Calculated properties

r2SCAN+U gives FeO4Zn3 in #115 a largest atomic moment of 3.30 μB, a magnetisation of 0.00 T and a lead of parallel spins over the best other order of -91 meV per magnetic atom.
r2SCAN+U predicts that Mg4MnV3(PO4)4(OH)F3 in P1 (remark: the magnetic order is undecided) has a largest atomic moment of 4.17 μB, a magnetisation of 0.06 T and a lead of parallel spins over the best other order of -48 meV per magnetic atom.
r²SCAN gives Cr4CH3 in Pm-3m a largest atomic moment of 2.53 μB, a magnetisation of 0.06 T and a size of the spin polarisation at Fermi level of 59 %.
r2SCAN+rVV10 predicts that CoCuIn2Se5 in #6 has a largest atomic moment of 2.28 μB, a magnetisation of 0.00 T, a size of the spin polarisation at Fermi level of 9 % and a lead of parallel spins over the best other order of -90 meV per magnetic atom.
r2SCAN+rVV10 predicts that Nb2Se5Ta in #11 (remark: the magnetic order is undecided) has a largest atomic moment of 1.06 μB, a magnetisation of 0.00 T, a size of the spin polarisation at Fermi level of 0.00 % and a lead of parallel spins over the best other order of -2 meV per magnetic atom.
r²SCAN gives AlCo2W3 in #11 (remark: the magnetic order is undecided) a largest atomic moment of 2.16 μB, a magnetisation of 0.26 T, a size of the spin polarisation at Fermi level of 11 % and a lead of parallel spins over the best other order of 0.0 meV per magnetic atom.
r²SCAN gives Co3PtRh4 in #187 a largest atomic moment of 2.24 μB, a magnetisation of 1.08 T, a size of the spin polarisation at Fermi level of 16 % and a lead of parallel spins over the best other order of 128 meV per magnetic atom.
r2SCAN+rVV10 predicts that CuHg3AlO5 in P1 has a largest atomic moment of 0.61 μB, a magnetisation of 0.00 T and a lead of parallel spins over the best other order of -20 meV per magnetic atom.
r²SCAN gives FePdPt2 in #123 a largest atomic moment of 3.60 μB, a magnetisation of 0.00 T, a size of the spin polarisation at Fermi level of 0.00 % and a lead of parallel spins over the best other order of -17 meV per magnetic atom.
r²SCAN gives Te4Ti2Zn in #227 a largest atomic moment of 0.94 μB, a magnetisation of 0.12 T, a size of the spin polarisation at Fermi level of 98 % and a lead of parallel spins over the best other order of 9 meV per magnetic atom.
r2SCAN+rVV10 predicts that IrN2O7 in #1 has a largest atomic moment of 0.57 μB, a magnetisation of 0.00 T, a size of the spin polarisation at Fermi level of 0.00 % and a lead of parallel spins over the best other order of -10 meV per magnetic atom.
r²SCAN gives Co2GeHf in #225 a largest atomic moment of 1.19 μB, a magnetisation of 0.43 T, a size of the spin polarisation at Fermi level of 100 % and a lead of parallel spins over the best other order of 142 meV per magnetic atom.
r²SCAN gives AgFe2Ge in #147 (remark: the magnetic order is undecided) a largest atomic moment of 2.67 μB, a magnetisation of 1.01 T, a size of the spin polarisation at Fermi level of 9 % and a lead of parallel spins over the best other order of 2 meV per magnetic atom.
r²SCAN gives C5Ca2Co5LuY2 in #47 a largest atomic moment of 1.62 μB, a magnetisation of 0.00 T, a size of the spin polarisation at Fermi level of 0.00 % and a lead of parallel spins over the best other order of -68 meV per magnetic atom.
r²SCAN gives BiCuO3 in #161 a largest atomic moment of 0.75 μB, a magnetisation of 0.00 T and a lead of parallel spins over the best other order of -116 meV per magnetic atom.
r2SCAN+rVV10 predicts that Fe2Mg2Se5 in #11 has a largest atomic moment of 3.65 μB, a magnetisation of 0.00 T, a size of the spin polarisation at Fermi level of 0.00 % and a lead of parallel spins over the best other order of -164 meV per magnetic atom.